First-principles data

Sr3ZrTi2O9 in P-3m1, neutral Ti vacancy, 30-atom cell, from the pure elements by MACE-MPA-0 (machine-learned potential) -> energy of formation 14.4 eV
Rh3Al in P63/mmc by SevenNet-l3i5 (machine-learned potential) -> average volume per atom 14 Å³ per atom
Si₂CGe in Cm, (010) face, film thickness 3.4 Å by PET-OMAD-S (machine-learned potential) -> E_surf 1.0 J/m2
NaKCl2 in R-3m, (11-20) surface, 10.6 Å film by revPBE -> conduction band minimum below the vacuum level 1.5 eV
CrSi in P213, (001) surface, 9.2 Å film by DFT-PBE (remark: doubtful) -> magnetic moment 0.3 μB per atom
TiNbInC in P6̄m2 by PET-OMat-S (machine-learned potential) -> elastic tensor component C44 89.64 GPa
thortveitite (scandium disilicate) by PBEsol0 -> calculated lowest direct bandgap 7.360 eV
Ca2Sb in I4/mmm, (100) surface, 9.4 Å film by DFT-PBEsol -> E_surf 0.7 J/m2
tetragonal strontium magnesium tungstate, neutral Mg vacancy, vs. pure elements, 40 atoms/cell by DFT-r2SCAN -> energy of formation 10.0 eV
ScAlN₂ in P3m1, Cd dopant on an Al site, with 25% cadmium by DFT-PBE -> lattice constant c 4.395 Å, average distance from the impurity site to the 4 nearest atoms 2.366 Å, atomic volume change ΔΩ/Ω_0 0.677 %
Pt₂S₃Te in P3m1, Cl dopant on a S site (site 2 of 3), 1/12 substitution by PBE+D3(BJ) -> ΔE_sub 0.2 eV
moncheite (platinum ditelluride), (101̄0) face, film thickness 14.0 Å by MACE-MPA-0 (machine-learned potential) -> E_surf 0.5 J/m2